Calculated properties

orthorhombic YAgAl [Pnma, No. 62]
functional: BLYP
density of electronic states g(E) within roughly 0.4 eV on either side of the Fermi level: 0.669 states/eV per atom